Calculated properties

r2SCAN+rVV10 gives polar orthorhombic (Pca21) ZrO<sub>2</sub> with Nd on 6.25% of the cation sites and compensating vacancies on 1.56% of the O sites ((001)-oriented film at 0% epitaxial strain, biaxial, one Zr<sub>30</sub>Nd<sub>2</sub>O<sub>63</sub> special quasirandom structure, uniform switching through the Pbcm phase, oxygen ions passing through the cation planes) an average anion displacement relative to the cations of 0.712 angstrom and an effective charge per anion over the polarisation reversal path of -2.02 e.